gas-phase reaction HCl + Si(NH2)3 → H + SiCl(NH2)3, second reactant: a molecular model of a K centre, which is a threefold Si with an unpaired electron; surface modeled: silicon nitride
functional: transition-state theory with Eckart tunneling on PW6B95-D3(BJ)//ωB97X-D3(BJ)
remark: not checked against measurements
log₁₀ of the rate coefficient in cm³ molecule⁻¹ s⁻¹ at 100 °C in the high-pressure limit: -17.1
log₁₀ of the rate coefficient in cm³ molecule⁻¹ s⁻¹ at 200 °C in the high-pressure limit: -16.2
log₁₀ of the rate coefficient in cm³ molecule⁻¹ s⁻¹ at 300 °C in the high-pressure limit: -15.6
log₁₀ of the rate coefficient in cm³ molecule⁻¹ s⁻¹ at 400 °C in the high-pressure limit: -15.2

gaseous BH(NH2), name: amidohydridoboron
functional: ωB97X-D3(BJ)
vibrational zero-point energy: 0.998 eV
smallest harmonic wavenumber: 609 cm^-1
highest normal-mode frequency (harmonic): 3676 cm^-1